Simulation summary

formula; space group; theory; result
hexagonal ScPtGe; #189; r2SCAN; "ε2^inter(0.5 eV) 7.7; ε2^inter(0.75 eV) 6.8; ε2^inter(1 eV) 18; ε2^inter(1.25 eV) 23; ε2^inter(1.5 eV) 26; ε2^inter(2 eV) 16"
monoclinic VW₄Mo; #12; r2SCAN; "ε2^inter(0.5 eV) 25; ε2^inter(0.75 eV) 25; ε2^inter(1 eV) 34; ε2^inter(1.25 eV) 34; ε2^inter(1.5 eV) 31; ε2^inter(2 eV) 24"
hexagonal RaGa₂; #191; r2SCAN; "ε2^inter(0.5 eV) 30; ε2^inter(0.75 eV) 26; ε2^inter(1 eV) 23; ε2^inter(1.25 eV) 26; ε2^inter(1.5 eV) 15; ε2^inter(2 eV) 8.4"
rhombohedral LaY₂Pd₉; #166; r2SCAN; "ε2^inter(3 eV) 14; ε2^inter(5 eV) 6.8"